PbTi2O5 in C2, on the lattice of BaTi2O5
functional: DFT-PBEsol
lowest zone-center optical phonon frequency (negative if imaginary): -46.66 1/cm

tetragonal PtPdZn in I4mm, #107
functional: r²SCAN-L
near-Fermi-level density of states (DOS, window half-width ≈ 0.2 eV): 0.371 states/eV per atom
mean Fermi velocity ⟨vF⟩: 8.111 10⁵ m/s

rhombohedral PbBi₂SnO₆ in R3, #146
functional: DFT-PBEsol
average volume per atom: 15.7 Å³ per atom

monoclinic Ba₂Ga₂O₅ in C2/m, #12
functional: DFT-r2SCAN
average volume per atom: 15.0 Å³ per atom

rhombohedral SrNiAgGa in R3m, #160
functional: r²SCAN+rVV10
near-Fermi-level density of states (DOS, window half-width ≈ 0.2 eV): 0.521 states/eV per atom
mean Fermi velocity ⟨vF⟩: 6.072 10⁵ m/s

tetragonal CoNi₅ in P4/mmm, #123
functional: optB88-vdW
near-Fermi-level density of states (DOS, window half-width ≈ 0.2 eV): 1.428 states/eV per atom
spin polarization ratio near the Fermi energy: -76.23 %
maximum local spin moment: 1.675 Bohr magnetons

tetragonal Zr₈LiPdAg₂ in I4/mmm, #139, [100]–[001] shear strain: +4.5%
functional: PET-OMat-S (machine-learned potential)
lowest zone-center optical phonon frequency (negative if imaginary): 57.70 1/cm

cubic Ti₅Cu₃ in Im-3m, #229
functional: PET-OMAD-S (machine-learned potential)
longitudinal sound speed in the polycrystalline material: 5.021 km s⁻¹
isotropic aggregate VS: 2.071 km s⁻¹
ΘD (elastic): 286.1 K

Y6Ag3AuIn2 in I4mm
functional: SevenNet-0 (machine-learned potential)
G_VRH: 11.04 GPa
VRH-averaged elastic modulus E: 31.35 GPa
Γ-point frequency of the computational cell's topmost phonon branch: 139.2 1/cm
energy relative to the composition-weighted average of Y₃Ag₂In and Y₃Au₂In in their P4/mmm forms: 1.135 meV/atom
Poisson's ratio νH in the Hill approximation: 0.420
longitudinal sound speed in the polycrystalline material: 3.364 km s⁻¹

tetragonal YNiSi in P4/nmm, #129
functional: PET-OMat-S (machine-learned potential)
c44: 53.84 GPa
Poisson's ratio νH in the Hill approximation: 0.276
longitudinal sound speed in the polycrystalline material: 5.502 km s⁻¹
isotropic aggregate VS: 3.062 km s⁻¹
ΘD (elastic): 389.6 K

orthorhombic Ag₅Li in Pmmm, #47
functional: MACE-MPA-0 (machine-learned potential)
G_VRH: 21.88 GPa
VRH-averaged elastic modulus E: 59.27 GPa
Poisson's ratio νH in the Hill approximation: 0.354
longitudinal sound speed in the polycrystalline material: 3.364 km s⁻¹
isotropic aggregate VS: 1.598 km s⁻¹
ΘD (elastic): 205.6 K

CuTiGe in I4/mmm
functional: PET-OMat-S (machine-learned potential)
lowest zone-center optical phonon frequency (negative if imaginary): 115.4 1/cm

monoclinic K₃Pr₂YS₆ in C2/m, #12
functional: PET-OMat-S (machine-learned potential)
average volume per atom: 27.9 Å³ per atom

orthorhombic TiNb₂TaC₄ in Pmmm, #47
functional: DFT-HSE06
computed band-gap energy: 0.00 eV

rhombohedral HfNb₃O₆ in R-3, #148
functional: MACE-MPA-0 (machine-learned potential)
lowest zone-center optical phonon frequency (negative if imaginary): 91.29 1/cm

TlInCl3 in R3, +1.5% biaxial strain in the (0001) plane
functional: SevenNet-0 (machine-learned potential)
average volume per atom: 33.4 Å³ per atom

ScAg2Al3 in P6/mmm, on the lattice of ScCu2Al3
functional: DFT-HSE06
remark: without LO-TO splitting
maximum zone-center phonon frequency (no LO-TO splitting): 532 1/cm

orthorhombic RbO₂Cl in Cmcm, #63, (001) in-plane biaxial strain of +1%, no out-of-plane cell relaxation
functional: r²SCAN+D4
energy relative to the unstrained structure: 0.678 meV/atom
average in-plane normal stress (+ tensile, − compressive): 0.536 GPa

cubic CsKRbIrH₆ in F-43m, #216
functional: DFT-HSE06
computed band-gap energy: 4.37 eV

3R-NbSe₂ in R3m, #160, -0.5% [11-20] uniaxial strain
functional: r²SCAN+D3(BJ)
near-Fermi-level density of states (DOS, window half-width ≈ 0.2 eV): 0.910 states/eV per atom
mean Fermi velocity ⟨vF⟩: 2.368 10⁵ m/s
energy relative to the unstrained structure: 0.210 meV/atom
uniaxial stress σ (positive in tension): -0.680 GPa

L1₂-ordered Pt₃Ag, -1% [110] uniaxial strain
functional: DFT-PBEsol
remark: without LO-TO splitting
maximum zone-center phonon frequency (no LO-TO splitting): 210 1/cm

Ag3SF in R3
functional: DFT-r2SCAN
remark: without LO-TO splitting
maximum zone-center phonon frequency (no LO-TO splitting): 291 1/cm

Ga4PSb3 in Cmmm
functional: DFT-r2SCAN
near-Fermi-level density of states (DOS, window half-width ≈ 0.2 eV): 0.494 states/eV per atom

monoclinic Li₂CaI₄ in C2/m, #12
functional: DFT-r2SCAN
electron effective mass m*: 0.82 m₀

triclinic Li₂Sn₂BrCl₅ in P1, #1
functional: HSEsol
bulk elastic modulus: 14 GPa

orthorhombic Mn₂ZnGaGe₂ in Cmcm, #63
functional: MACE-MPA-0 (machine-learned potential)
bulk elastic modulus: 85 GPa

orthorhombic BaCu₂HfS₄ in I222, #23, +1.2% [100] uniaxial strain
functional: PET-OMat-S (machine-learned potential)
energy relative to the unstrained structure: 0.668 meV/atom
uniaxial stress σ (positive in tension): 0.708 GPa

cubic TiPtCuAl in F-43m, #216
functional: MACE-MPA-0 (machine-learned potential)
average volume per atom: 14.6 Å³ per atom

monoclinic Hg₃NBr₃ in Pm, #6
functional: DFT-PBEsol
isotropic aggregate VS: 0.908 km s⁻¹
ΘD (elastic): 102.8 K

tetragonal Sc₂MoAl₅ in I4mm, #107
functional: MS-PBEl
remark: doubtful: it includes the strain energy of another functional's geometry
E_f: -0.32 eV/atom

rhombohedral SnAs₂S₂Te₂ in R3m, #160
functional: DFT-r2SCAN
remark: doubtful: it includes the strain energy of another functional's geometry
E_f: -0.05 eV/atom

hexagonal WCu in P6₃/mmc, #194
functional: DFT-r2SCAN
near-Fermi-level density of states (DOS, window half-width ≈ 0.2 eV): 1.013 states/eV per atom
mean Fermi velocity ⟨vF⟩: 3.046 10⁵ m/s
intraband plasma frequency ωp (isotropic average): 4.611 eV
Drude plasma frequency for light polarized in the basal plane: 4.507 eV
ωp ∥ c: 4.811 eV
direction-averaged ρλ: 8.297 10⁻¹⁶ Ω m²